- bare Ru(0001), reaction [CH3S]* + Hf(NMe2)4 → NMe2* + [CH3S]Hf(NMe2)3 (Hf(NMe2)4 = tetrakis(dimethylamido)hafnium) at a full inhibitor layer of methanethiol (bound by MeSH → CH3S* + ½ H2; 6.3 per nm²), less one molecule per cell,, 1.57 nm² cell, gas at 10 Pa: transition-state theory on r²SCAN+rVV10 (remark: not checked against measurements; no saddle was found; the products lie above the transition state; with estimated vibrations) log₁₀ of the net reaction rate per surface site (s⁻¹) at 150 °C, side reactions ignored -15.6, log₁₀ of the net reaction rate per surface site (s⁻¹) at 250 °C, side reactions ignored -12.1, log₁₀ of the net reaction rate per surface site (s⁻¹) at 350 °C, side reactions ignored -9.8